Computed values

compound, case, functional, remark, mean CN_eff(La), average nearest-neighbor bond length of La [angstrom], average Bader charge of La [e], mean number of cations bound to F, average nearest-neighbor bond length of F [angstrom], average Bader charge of F [e]
"slab model of the monoclinic Hf₀.₅Zr₀.₅O₂ (001) surface (P21/c, free-standing, 6 cation layers)", "Hf and Zr in alternate planes, 2×1 cell, bare, doped with 1 La for Hf and 1 F for O per 53 Å² cell, dopants in the middle layers", r²SCAN+rVV10, not checked against measurements, 7.2, 2.403, 2.17, 3, 2.280, -0.81